DFT results

GeSb2SeTe3, sheet; PBE; lattice constant a: 4.200 Å; average nearest-neighbor distance ⟨d_NN⟩: 2.950 Å; thickness between the outermost atoms: 10.88 Å
Sn7PbO8 (Cm, no. 8); LDA (remark: doubtful: it relaxed to a cell whose proportions differ from the given one's by over 8%); formation energy: -1.38 eV/atom